Calculated properties

HI* + O* → OH* + I* on an Al/Co-terminated CoAl(110) slab by RPBE//rev-vdW-DF2 (remark: not checked against measurements) -> ΔEr (each adsorbed species calculated separately) -1.51 eV
Cl-covered Mo(110) (0.9 Cl atoms per nm² on the terrace), etch step *Mo + *Cl → MoCl(g) (the Mo is an adatom, and takes Cl from the terrace), simulation cell with a 1.12 nm² cross-section parallel to the surface by rev-vdW-DF2//r²SCAN+rVV10 (remark: not checked against measurements) -> reaction energy to the adsorbed products, before desorption 0.52 eV
CH2CH2I* dissociation to C2H4* + I* at the (111) surface of iridium by r²SCAN+rVV10//rev-vdW-DF2 (remark: not checked against measurements) -> ΔEr (each adsorbed species calculated separately) -1.58 eV
a-HfO2 (6.7 OH/nm²), reaction MoCl5 → MoCl4* + Cl* at a full inhibitor layer of ethanol (bound by EtOH + OH* → C2H5O* + H2O; 5.9 per nm²), less one molecule per cell,, cell footprint 1.19 nm² by rev-vdW-DF2//r²SCAN+rVV10 (remark: not checked against measurements; in the adsorbed product the ligand only bridges to the surface; one patch of a glass that a learned potential made; other bonds change too) -> adsorbed-product state energy with respect to the isolated reactants -0.39 eV
a-Ta2O5 (4.7 OH/nm²), reaction Hacac → acac* + H* (by O-H scission; Hacac = acetylacetone (enol)), cell footprint 1.27 nm² by rev-vdW-DF2//r²SCAN+rVV10 (remark: not checked against measurements; one patch of a glass that a learned potential made; the product is barely a minimum; the slab has a lower form) -> adsorbed-product state energy with respect to the isolated reactants -0.99 eV
surface reaction RuF_ad → Ru_ad + F_ad on I/Ru(0001) (I precoverage 5.9 atoms nm⁻²), 1.02 nm² of surface per periodic cell by RPBE//rev-vdW-DF2 (remark: this method puts whole depositions too far uphill) -> ΔEr (each adsorbed species calculated separately) -0.04 eV
P-doped silica glass (PSG, atomic P/Si = 1/8, Si32P4O74 supercell), reaction Si-O + H2O → Si-OH + H-O of one molecule with one Si-O bond, single 1.63 Å bond picked for low TS energy, attacked Si 4-fold coordinated by O, leaving O 2-fold coordinated by Si, bond angle at that O 126° by rev-vdW-DF2 on r²SCAN+rVV10 geometries (remark: the same calculation in r2SCAN+rVV10 missed its lab check on reaction energies; the glass is a bond-switching model) -> product-state energy with the free molecule plus empty glass as the zero of energy (negative = more stable) -0.43 eV
Rh(111) with 4.0 F per nm² on its terrace, etch step *RhF3 + *F → RhF4(g) (the Rh is an adatom, and takes F from the terrace), 0.99 nm² cell by r²SCAN+rVV10 (remark: not checked against measurements; r2SCAN+rVV10's magnetism here may be an artefact; the open-shell product is less sure) -> ΔE to the separated products 3.83 eV, desorption energy of the product molecule 4.20 eV, desorption energy of the gaseous product relative to its most stable adsorbed state found 4.35 eV